DFT results

When a free-standing (101) film of 16 cation layers cut from polar orthorhombic (Pca21) Hf0.5Zr0.5O2 (polar axis c, Hf and Zr in alternate planes, bare) is calculated with r2SCAN on r2SCAN+rVV10 geometries (remark: not checked against measurements), the polymorph energy of the bulk from which the slab was cut, measured from the monoclinic (P21/c) bulk is 54.6 meV per cation.

When a free-standing (110) slab of tetragonal (P42/nmc) ZrO2 with 7 cation layers (clean slab, indexed to a 3.6 × 3.6 × 5.2 Å bulk cell) is calculated with r2SCAN+rVV10 (remark: not checked against measurements), the polymorph energy of the bulk from which the slab was cut, measured from the monoclinic (P21/c) bulk is 60.9 meV per cation.

When a free-standing (001) slab of polar orthorhombic (Pca21) HfO2 with 12 cation layers (bulk P ∥ c, clean slab, +/− faces set by P as cut) is calculated with r2SCAN on r2SCAN+rVV10 geometries (remark: not checked against measurements), the polymorph energy of the bulk from which the slab was cut, measured from the monoclinic (P21/c) bulk is 61.7 meV per cation.